DFT results

At the DFT-PBE level, an As substitutional on S (site 4 of 4) in a sheet of Mo$_{3}$S$_{4}$Se$_{2}$ (1 out of 12) (remark: doubtful) shows an E$_{vac}$ − E$_{F}$ of 5.98 eV. According to DFT (LDA), a Ge substitutional on Al in wurtzite aluminium nitride (1 out of 18) has a calculated widest gap in the density of states around E$_{F}$ of 3.355 eV and a calculated energy of the lowest unoccupied state relative to the highest occupied state of 0.000 eV. Measurements on undoped AlN (adamantine, P63mc) find a band gap of 6.2 eV (300 K). At the r2SCAN0 level, an Ag substitutional on Zn (site 1 of 2) in MgZnO$_{2}$ (P3m1, trigonal) (1 out of 8) shows a calculated widest gap in the density of states around E$_{F}$ of 2.185 eV, a calculated energy of the lowest unoccupied state relative to the highest occupied state of 0.000 eV, a cell spin magnetic moment of 1 μ_B and a maximum local spin moment of 0.284 μ_B. In the lab, Mg0.5Zn0.5O (alloy) shows a band gap of 4.5 eV (film, metastable solid solution). At the HSE06@PBE level, Mg2HgZnTe4 (C2) shows a calculated E$_{gap}$ of 1.88 eV. According to DFT (LDA), the (11-20) surface of NaFeO2 (R-3m) (4.3 Å film) has a DOS near E$_{F}$ (about ±0.2 eV) of 0.484 states/eV per atom, a spin polarisation of the electronic states near the Fermi level of -41.20 % and a maximum local spin moment of 2.751 μ_B. At the DFT-PBEsol level, the (001) rock-salt strontium monosulfide surface (Fm$\bar{3}$m, cubic) (slab thickness = 12.0 Å) shows an electron affinity (EA) of 2.22 eV. At the rSCAN level, a (001) slab of indium monochloride (InCl) (Cmcm, orthorhombic) (slab thickness = 13.4 Å) shows a calculated smallest valence-to-conduction band gap at the same k-point of 1.981 eV. At the r2SCAN+rVV10 level, Cd$_{5}$S$_{2}$Se$_{2}$Te (I$\bar{4}$m2, tetragonal) shows a calculated smallest valence-to-conduction band gap at the same k-point of 0.873 eV. At the vdW-DF-C09 level, BiSbTe3 (C2/m) shows a formation energy of -0.18 eV/atom. According to DFT-PBEsol, a 2D sheet of ZrPtSe$_{4}$ has an ionization potential (IP) of 5.00 eV. According to HSEsol, a (100) slab of disilver selenide (Ag$_{2}$Se) (P2$_{1}$2$_{1}$2$_{1}$, orthorhombic) (slab thickness = 9.0 Å) has an ionization potential (IP) of 5.85 eV. At the PET-OMAD-S (machine-learned potential) level, the (11$\bar{2}$0) In$_{2}$PSb surface (P3m1, trigonal) (slab thickness = 4.4 Å) shows a surface energy per unit area of 0.39 J/m^2.